DFT results

## OH-terminated m-HfO₂(1̄11) (terminal OH: 2.3 nm⁻², bridging OH: 2.3 nm⁻²), surface Hf atom (bonded to 7 O; 1.9 Å below the surface's top heavy atom; one of 3 alike)
r2SCAN on r2SCAN+rVV10 geometries results
Bader charge of Hf (ground state): 2.65 e
Bader charge of Hf (with the core hole, counting its charge): 2.79 e